First-principles data

InBr3 (indium tribromide), 2D form
functional: DFT (LDA)
calculated smallest direct gap: 3.035 eV

MoS2 (moly disulfide) (P-6m2)
functional: DFT-r2SCAN
calculated smallest direct gap: 1.880 eV

MgCdZn2O4 (R3m)
functional: DFT-PBEsol
calculated smallest direct gap: 0.334 eV

La3Cu3Bi4 (I-43d), -1% uniaxial strain along [110]
functional: DFT-r2SCAN
calculated smallest direct gap: 0.450 eV